{"formula": "GaSb (F-43m) with Ge on 6.25% of the Ga sites (1.1×10²¹ cm⁻³)", "case": "periodic array of neutral dopants, at the undoped r2SCAN+rVV10 lattice, no spin-orbit coupling", "xc": "LAK on r2SCAN geometries", "remark": "not checked against measurements", "number of conduction electrons per impurity atom": 1}
{"formula": "monoclinic ZrO2", "case": "F-Sr pair (F_O–Sr_Zr), charge 0, spin 1/2, on the O site with 3 Zr at a mean 2.09 Å, about C1 symmetry, nucleus: Zr with 7 O at 1.99 to 2.37 Å, 2.12 Å from the atom with the most spin", "xc": "HSE06", "remark": "this charge is never the stable one", "quadrupole interaction constant eQV_zz/h for zirconium-91 [MHz]": -44.7, "EFG asymmetry (V_xx − V_yy)/V_zz": 0.05, "N↑ − N↓ in the atom's Voronoi cell [electrons]": -0.014, "N_s↑ − N_s↓ in the atom's PAW sphere [electrons]": -0.003, "N_d↑ − N_d↓ in the atom's PAW sphere [electrons]": -0.011}
{"formula": "aqueous cleavage of the Si-B bond of SiF3-BH3⁻ (a cluster model of boron-doped silicon) by HF", "case": "3 further explicit waters, etchant at 1 mol/L, associative path", "xc": "LC-ωPBE-D3(BJ)/SMD//B3LYP-D4", "remark": "this method missed its lab check", "Gibbs energy change ΔG for forming the prereaction complex from the separated reactants at 25 °C [kJ/mol]": 35.1, "Gibbs free energy of the first intermediate (adduct) relative to the separated reactants at 25 °C [kJ/mol]": 80.9, "ΔG‡(TS2, H transfer) measured from the separated reactants at 25 °C [kJ/mol]": 118.8, "free energy of intermediate 2 (an adduct) with respect to the isolated reactants at 25 °C [kJ/mol]": -7.1, "G_rel of the 3rd TS (Si-B bond-breaking step, T = 25 °C, zero at isolated reactants) [kJ/mol]": 27.6, "free energy of the product complex with respect to the isolated reactants at 25 °C [kJ/mol]": -41.0}
{"formula": "w-AlN", "case": "Pt dopant on an Al site (Pt_Al), net spin 2 μB at charge +1 and 3 μB at charge 0", "xc": "r²SCAN", "remark": "this method missed its lab check", "ε(+1/0) − E_v [eV]": 1.18, "donor ionization energy (+1/0) [eV]": 3.72}
{"formula": "TiC", "sg": "Fm-3m, #225", "case": "Cr interstitial defect (Cr_i)", "xc": "optB86b-vdW on r2SCAN geometries", "remark": "not checked against measurements", "dissolution energy of Cr, referenced to bulk Cr [eV]": 6.59}
{"formula": "dissociation of adsorbed CH2CCHCCH into adsorbed CH2CCH and CHC on the Al-terminated NiAl(100) surface", "xc": "r2SCAN+rVV10//rev-vdW-DF2", "remark": "the same calculation in rev-vdW-DF2 missed its lab check", "E_TS − E_IS, with the adsorbed reactant as initial state [eV]": 1.37, "apparent activation barrier, referenced to the gas-phase reactant [eV]": -3.48}
{"formula": "Al2Lu", "sg": "Fd-3m, #227", "case": "N-vacancy pair (N_i–V_Al)", "xc": "LAK + defect scattering theory", "remark": "not checked against measurements", "residual resistivity per atomic percent in the dilute limit [μΩ cm per at.%]": 45.6}
{"formula": "ferroelectric o-phase (Pca21) Hf0.5Zr0.5O2 (111) layer between two grounded Ru (0001) contacts", "case": "6 cation planes thick, ordered alloy, hcp Ru strained to fit the film, abrupt single-domain model, polarization counted from cubic fluorite, with Mg in place of all the outermost cations and 1 O removed for each outermost cation at its top interface, polarized away from the top interface, at the interface that the polarization points away from", "xc": "r2SCAN+rVV10", "remark": "not checked against measurements; the film reconstructed here", "areal number density of film O to electrode Ru contacts [per nm²]": 8.8, "shortest distance from a film oxygen atom to an electrode ruthenium atom [Å]": 2.17, "interatomic distance averaged over O(film)···Ru(electrode) contacts [Å]": 2.20, "areal number density of film Mg to electrode Ru contacts [per nm²]": 19.9, "shortest distance from a film magnesium atom to an electrode ruthenium atom [Å]": 2.72, "interatomic distance averaged over Mg(film)···Ru(electrode) contacts [Å]": 3.00}